{"formula": "Ge₃Si₄C₃", "sg": "Cm, No. 8", "case": "at 8 GPa", "xc": "HSE06 hybrid DFT", "calculated band gap [eV]": 0.00}
{"formula": "Zn2SnAs3", "sg": "Cm", "case": "Cm order", "xc": "r2SCAN meta-GGA", "calculated band gap [eV]": 0.00}
{"formula": "ScMnF₅", "sg": "C2/c, No. 15", "xc": "HISS", "calculated band gap [eV]": 6.63}
{"formula": "In2Ga5As5Sb2", "sg": "R3m", "case": "at 2 GPa", "xc": "HSE06 hybrid DFT", "calculated band gap [eV]": 0.31}
{"formula": "HfTi₂PdNi₃P₄", "sg": "Pm, No. 6", "case": "biaxially strained by +1% in the (001) plane", "xc": "HSE06 hybrid DFT", "calculated band gap [eV]": 0.00}
{"formula": "Li6PO5I", "sg": "F-43m", "case": "+2% biaxial strain in the (001) plane", "xc": "DFT (PBEsol)", "calculated band gap [eV]": 5.08}
{"formula": "SrAgTeF", "sg": "P4/nmm, No. 129", "xc": "DFT (PBEsol)", "calculated band gap [eV]": 1.33}
{"formula": "ordered GaSe₀.₅S₀.₅", "sg": "Cm, No. 8", "case": "ε = -3% along [100], all other strain components zero", "xc": "evGW@r2SCAN", "remark": "doubtful: the step to a band edge, which was taken from another method's bands, may not hold here", "calculated band gap [eV]": 2.34}